At the r2SCAN level, hexagonal CsC8 (P6/mmm, no. 191) shows a length of lattice vector a of 4.950 angstrom and a c lattice constant of 6.044 angstrom. According to r2SCAN, B-doped layered hexagonal GaN (8.33% of cation sites, layers held flat) (clamped to the wurtzite phase's (0001) plane at +3% biaxial strain, one quasi-random Ga44B4N48 cell) (remark: not checked against measurements) has a unit-cell dimension a of 3.226 angstrom and a c-axis lattice constant of 4.952 angstrom. According to r2SCAN, polar orthorhombic (Pca21) ZrO2 ((011) film at +1% biaxial strain) (remark: not checked against measurements) has a unit-cell dimension a of 5.339 angstrom, a b-axis length of 5.073 angstrom and a c-axis lattice constant of 5.106 angstrom. According to r²SCAN+rVV10, wurtzite Al0.75Sc0.25N with Ga on 50% of the cation sites (stress-free, one quasi-random Ga24Sc12Al12N48 cell) has a unit-cell dimension a of 3.248 angstrom and a c-axis lattice constant of 5.139 angstrom. According to LDA, Al0.67Sc0.33N in the sodium chloride structure with Zn occupying 18.8% of the cation positions and 6.25% of the N positions left vacant to balance the charge (stress-free, one quasi-random Al23Sc16Zn9N45 cell) (remark: not checked against measurements) has a unit-cell dimension a of 4.225 angstrom. At the r2SCAN level, NaCl-type ZnO with Mg substituting 41.7% of the cations (stress-free, one quasi-random Zn28Mg20O48 cell) (remark: not checked against measurements) shows a unit-cell dimension a of 4.242 angstrom. According to PBEsol, layered hexagonal (held flat) GaN with compensating vacancies on 4.17% of the cation sites and compensating vacancies on 4.17% of the N sites (stress-free, Ga46N46 cell) has a unit-cell dimension a of 3.316 angstrom and a c-axis lattice constant of 4.707 angstrom. At the r²SCAN+rVV10 level, wurtzite AlN containing 16.7 at.% yttrium relative to total cations (stress-free, one quasi-random Al40Y8N48 cell) (remark: not checked against measurements) shows a unit-cell dimension a of 3.224 angstrom and a c-axis lattice constant of 5.075 angstrom. Experiment gives ZnSe (F-43m) a = 5.67 Å (298 K). At the PBEsol level, sphalerite ZnSe shows a length of lattice vector a of 5.640 angstrom. According to PBEsol, Ce-doped polar orthorhombic Hf0.5Zr0.5O2 (Pca2₁) with Ce on 3.12% of cation sites (stress-free, one quasi-random Zr16Hf15CeO64 cell) has a unit-cell dimension a of 5.252 angstrom, a b-axis length of 5.049 angstrom and a c-axis lattice constant of 5.071 angstrom. According to PBEsol, cation-anion co-doped bulk AlN in the graphite-like hexagonal phase (sheets held planar, Mg replacing 8.33% of cations and O replacing 8.33% of anions) (stress-free, one quasi-random Al44Mg4N44O4 cell) (remark: not checked against measurements) has a unit-cell dimension a of 3.315 angstrom and a c-axis lattice constant of 4.159 angstrom. According to r2SCAN, NaCl-type Al0.67Sc0.33N with Lu substituting 2.08% of the cations (stress-free, one quasi-random Al31Sc16LuN48 cell) (remark: not checked against measurements) has a unit-cell dimension a of 4.237 angstrom. At the PBEsol level, Ce-doped polar orthorhombic HfO2 (Pca2₁) with Ce on 6.25% of cation sites ((001) film at 0% biaxial strain, one quasi-random Hf30Ce2O64 cell) (remark: not checked against measurements) shows a unit-cell dimension a of 5.247 angstrom, a b-axis length of 5.045 angstrom and a c-axis lattice constant of 5.071 angstrom. At the r²SCAN+rVV10 level, Ti-doped polar orthorhombic Hf0.5Zr0.5O2 (Pca2₁) with Ti on 18.8% of cation sites (stress-free, one quasi-random Hf13Zr13Ti6O64 cell) (remark: not checked against measurements) shows a unit-cell dimension a of 5.237 angstrom, a b-axis length of 4.977 angstrom and a c-axis lattice constant of 5.022 angstrom. According to PBEsol, NaCl-type GaN with Lu substituting 25% of the cations (stress-free, one quasi-random Ga36Lu12N48 cell) (remark: not checked against measurements) has a unit-cell dimension a of 4.376 angstrom. According to r²SCAN+rVV10, Pca2₁ ZrO2 with Ge on 3.12% and Ti on 3.12% of the cation sites (stress-free, one quasi-random Zr30GeTiO64 cell) (remark: not checked against measurements) has a unit-cell dimension a of 5.283 angstrom, a b-axis length of 5.043 angstrom and a c-axis lattice constant of 5.069 angstrom.